{"formula": "monoclinic Sr₄SeSBr₄", "sg": "C2/m", "xc": "HSE06+D3", "computed band gap [eV]": 4.52}
{"formula": "monoclinic Sc₂Te₃", "sg": "C2/c", "xc": "r²SCAN", "computed band gap [eV]": 0.27}